When the gas-phase dissociative ionization e⁻ + Co(NO) → Co⁺ + NO + 2 e⁻ is calculated with PBE0-D3(BJ)//ωB97X-D3(BJ) (remark: not checked against measurements; a ground state's spin is unsure; lacks the spin-orbit correction), the 0 K thermochemical threshold energy is 8.99 eV.
We ran r2SCAN-D4//ωB97X-D3(BJ) on the gas-phase dissociative electron attachment e⁻ + SeOBr2 → SeOBr + Br⁻ (remark: not checked against measurements) and found that its 0 K thermochemical threshold energy is -1.53 eV.
When the gas-phase dissociative electron attachment e⁻ + ScHCl2 → ScHCl + Cl⁻ is calculated with ωB97M-V//ωB97X-D3(BJ) (remark: not checked against measurements), the 0 K thermochemical threshold energy is 1.58 eV.
We ran ωB97M-V//ωB97X-D3(BJ) on the gas-phase dissociative ionization e⁻ + MoO2Cl2(AsH3) → MoOCl2(AsH3) + O⁺ + 2 e⁻ (remark: not checked against measurements; a ground state's spin is unsure) and found that its 0 K thermochemical threshold energy is 19.01 eV.
When the electron-induced cleavage of a free Mo(CO)₄(N₂) molecule into neutral Mo(CO)₄, the N₂⁺ fragment ion and 2 outgoing electrons is calculated with PBE0-D3(BJ)//ωB97X-D3(BJ) (remark: not checked against measurements), the 0 K thermochemical threshold energy is 16.61 eV.
We ran r2SCAN-D4//ωB97X-D3(BJ) on the gas-phase reaction e + SiI → I⁺ + Si + 2e (remark: not checked against measurements) and found that its 0 K thermochemical threshold energy is 13.51 eV.
When the gas-phase dissociative ionization e⁻ + AsMe2(NCO) → AsMe(NCO) + CH3⁺ + 2 e⁻ is calculated with CCSD(T)//ωB97X-D3(BJ) (remark: not checked against measurements), the 0 K thermochemical threshold energy is 12.53 eV.
When the gas-phase dissociative ionization e⁻ + PO2H → PO2 + H⁺ + 2 e⁻ is calculated with r2SCAN-D4//ωB97X-D3(BJ) (remark: not checked against measurements), the 0 K thermochemical threshold energy is 16.86 eV.
We ran r2SCAN-D4//ωB97X-D3(BJ) on e + RuCl → Ru+ + Cl- + e (ion-pair production, gas phase) (remark: not checked against measurements; an atom's spin-orbit lowering may be too small) and found that its 0 K thermochemical threshold energy is 7.70 eV.
When the dipolar dissociation (DD) channel e⁻ + Hf(SiCl₃)Cl₃ → [SiCl₃]⁻ + [HfCl₃]⁺ + e⁻ (gas phase) is calculated with ωB97M-V//ωB97X-D3(BJ) (remark: not checked against measurements), the 0 K thermochemical threshold energy is 7.56 eV.
When the gas-phase dissociative ionization e⁻ + FeCpMe(CO) → FeCpMe + CO⁺ + 2 e⁻ is calculated with ωB97M-V//ωB97X-D3(BJ) (remark: not checked against measurements; a structure keeps a stray imaginary mode), the 0 K thermochemical threshold energy is 14.75 eV.
When the reaction TaHF₄(g) + e⁻ → TaHF₃⁻(g) + F(g) is calculated with CCSD(T)//ωB97X-D3(BJ) (remark: not checked against measurements), the 0 K thermochemical threshold energy is 4.74 eV.
When the gas-phase dissociative electron attachment e⁻ + SeH(NHMe) → SeH + NHMe⁻ is calculated with B2GP-PLYP-D3(BJ)//ωB97X-D3(BJ) (remark: not checked against measurements), the 0 K thermochemical threshold energy is 1.79 eV.
When the gas-phase dissociative electron attachment e⁻ + TiBr → Ti + Br⁻ is calculated with B2GP-PLYP-D3(BJ)//ωB97X-D3(BJ) (remark: not checked against measurements; a ground state's spin is unsure), the 0 K thermochemical threshold energy is 0.42 eV.
We ran PBE0-D3(BJ)//ωB97X-D3(BJ) on the electron-induced heterolytic cleavage SbH₂Cl → SbH₂⁺ + Cl⁻ in the gas phase (remark: not checked against measurements) and found that its 0 K thermochemical threshold energy is 8.42 eV.
We ran B2GP-PLYP-D3(BJ)//ωB97X-D3(BJ) on the ionizing collision of an electron with a free SeBr₄ molecule producing SeBr₃ + Br⁺ + 2e (remark: not checked against measurements) and found that its 0 K thermochemical threshold energy is 12.91 eV.
We ran r2SCAN-D4//ωB97X-D3(BJ) on the ionizing collision of an electron with a free MoO₂S molecule producing MoO₂ + S⁺ + 2e (remark: not checked against measurements) and found that its 0 K thermochemical threshold energy is 14.76 eV.
We ran ωB97M-V//ωB97X-D3(BJ) on the gas-phase dissociative electron attachment e⁻ + MoO2FCl → MoOFCl⁻ + O (remark: not checked against measurements; unsure, as CCSD(T) disagrees) and found that its 0 K thermochemical threshold energy is 3.92 eV.
When F-atom loss on electron ionization of gaseous NbF₅(PH₃) (products: NbF₄(PH₃)⁺ + F + 2 e⁻) is calculated with r2SCAN-D4//ωB97X-D3(BJ) (remark: not checked against measurements), the 0 K thermochemical threshold energy is 12.63 eV.
When the gas-phase dissociative electron attachment e⁻ + SiCl(OSiH3) → Si(OSiH3) + Cl⁻ is calculated with B2GP-PLYP-D3(BJ)//ωB97X-D3(BJ) (remark: not checked against measurements), the 0 K thermochemical threshold energy is 1.09 eV.
We ran CCSD(T)//ωB97X-D3(BJ) on the loss of Cl⁻ from SnCl₂I on gas-phase electron attachment to leave neutral SnClI (remark: not checked against measurements) and found that its 0 K thermochemical threshold energy is -1.59 eV.
We ran B2GP-PLYP-D3(BJ)//ωB97X-D3(BJ) on the loss of H⁻ from BHBr on gas-phase electron attachment to leave neutral BBr (remark: not checked against measurements) and found that its 0 K thermochemical threshold energy is 2.34 eV.
We ran PBE0-D3(BJ)//ωB97X-D3(BJ) on the gas-phase ion-pair formation e⁻ + SiH2MeCl → SiH2Me⁺ + Cl⁻ + e⁻ (remark: not checked against measurements) and found that its 0 K thermochemical threshold energy is 8.61 eV.
We ran CCSD(T)//ωB97X-D3(BJ) on H-atom loss on electron ionization of gaseous CdH₂ (products: CdH⁺ + H + 2 e⁻) (remark: not checked against measurements) and found that its 0 K thermochemical threshold energy is 10.61 eV.